Simulation summary

## C8H6Cl2Cu2N4 (space group P21/c)
r2SCAN+rVV10 results
EFG Vzz (Cu): -4.15 ×10²¹ V/m²
EFG asymmetry (Cu): 0.93
modulus of the copper nuclear quadrupole coupling e²Qq/h: 22.1 MHz
highest nuclear quadrupole resonance frequency of copper: 12.5 MHz
EFG Vzz (Cl): -5.95 ×10²¹ V/m²
EFG asymmetry (Cl): 0.53

## scandium gallium aluminum sulfide (ScGa2AlS6) (space group C2/c, #15)
r2SCAN meta-GGA results
EFG Vzz (Sc): 0.75 ×10²¹ V/m²
EFG asymmetry (Sc): 0.90
modulus of the scandium nuclear quadrupole coupling e²Qq/h: 3.98 MHz
highest nuclear quadrupole resonance frequency of scandium: 0.778 MHz
EFG Vzz (Ga): 2.99 ×10²¹ V/m²
EFG asymmetry (Ga): 0.88